DFT results

* amorphous GaZnO_x (Ga/Zn = 1/1), O atom (neighbours Zn at 1.90 Å (which has 5 O), Zn at 1.94 Å (4 O), Zn at 1.95 Å (4 O)), quenched structure 5, no defects, broadening of 1 eV, energy axis shifted so the ZnO peak matches experiment: r2SCAN with half a core hole (remark: such values missed their lab check; a learned potential made the glass) onset of the O K-edge absorption (where the cross-section reaches 0.25 Mb) 531.51 eV, centroid of the O K-edge absorption (over 528 to 548 eV) 538.59 eV, peak energy of the O K-edge absorption (1st of 3 peaks) 535.0 eV, peak energy of the O K-edge absorption (2nd of 3 peaks) 540.0 eV, peak energy of the O K-edge absorption (3rd of 3 peaks) 546.4 eV
* amorphous Ga-Zn oxide (Ga:Zn = 5:1), O atom (neighbours Ga at 1.86 Å (which has 4 O), Ga at 1.87 Å (4 O), Zn at 1.97 Å (4 O); 2.23 Å from the defect) at an O vacancy (charge +2; the missing O was bonded to 2 Ga and 1 Zn; nearest metals Ga at 2.0 Å, Zn at 2.4 Å, Ga at 2.9 Å, Ga at 3.0 Å and Ga at 3.1 Å), 1 eV broadening, energy scale calibrated to ZnO's measured peak: LAK with a full core hole on r2SCAN geometries (remark: such values missed their lab check; a learned potential made the glass; includes a lasting rearrangement of the glass) onset of the O K-edge absorption (where the cross-section reaches 0.25 Mb) 532.79 eV, centroid of the O K-edge absorption (over 528 to 548 eV) 538.52 eV, peak energy of the O K-edge absorption (1st of 2 peaks) 534.2 eV, peak energy of the O K-edge absorption (2nd of 2 peaks) 536.5 eV
* amorphous oxide with a metal composition of In:Ga:Zn = 1:1:2, O atom (of a hydroxyl; neighbours Zn at 2.09 Å (which has 4 O), In at 2.16 Å (6 O), In at 2.32 Å (5 O); H at 0.995 Å; 1.0 Å from the defect) at interstitial H (charge +1; as a hydroxyl; nearest metals Zn at 2.5 Å, Zn at 2.5 Å, In at 2.7 Å, In at 2.7 Å and In at 2.7 Å), 1 eV broadening applied, energy calibrant: measured ZnO peak: LAK with a full core hole on r2SCAN geometries (remark: such values missed their lab check; a learned potential made the glass; includes a lasting rearrangement of the glass) onset of the O K-edge absorption (where the cross-section reaches 0.25 Mb) 533.32 eV, centroid of the O K-edge absorption (over 528 to 548 eV) 539.19 eV, peak energy of the O K-edge absorption (the only peak) 538.5 eV
* amorphous oxide with a metal composition of In:Ga:Zn = 10:1:1, O atom (of those within 4 Å) whose 1s level changes most at an O vacancy (charge 0): r2SCAN with a full core hole (remark: such values missed their lab check; a learned potential made the glass; some sites may ionize in a larger cell; some sites aren't minima in HSE06; some sites include a lasting rearrangement of the glass) onset of the O K-edge absorption (where the cross-section reaches 0.25 Mb, with 1 eV broadening, calibrated to ZnO's measured peak, mean over the 8 sites where it's bonded to 4 In) 531.16 eV, centroid of the O K-edge absorption (over 528 to 548 eV, with 1 eV broadening, calibrated to ZnO's measured peak, mean over 26 sites) 538.25 eV, centroid of the O K-edge absorption (over 528 to 548 eV, with 1 eV broadening, calibrated to ZnO's measured peak, lowest of 26 sites) 537.98 eV, centroid of the O K-edge absorption (over 528 to 548 eV, with 1 eV broadening, calibrated to ZnO's measured peak, highest of 26 sites) 538.84 eV, scatter (1σ) of the centroid of the O K-edge absorption (over 26 sites) 0.24 eV, centroid of the O K-edge absorption (over 528 to 548 eV, with 1 eV broadening, calibrated to ZnO's measured peak, mean over the 4 sites where it's bonded to 2 In and 1 Ga) 538.48 eV